First-principles data

r2SCAN run on tetragonal MgAuGa (space group P4/nmm) finished: heat of formation = -0.4 eV per atom
r²SCAN+rVV10 run on cubic ZnPo (space group F-43m) finished: theoretical density = 7.33 g/cm³, signed distance to the hull of all other phases (positive above) = -260 meV atom⁻¹, cohesive energy = 2.34 eV per atom [measured: density = 7.2 g/cm³ (sphalerite)]
r2SCAN run on Zr2NbAl (space group Cmcm), (111) surface finished: surface energy per unit area = 2.0 J/m^2
r2SCAN run on Mn2Ge (space group P4/nmm) finished: shear modulus of elasticity = 54 GPa, modulus of elasticity in tension = 138 GPa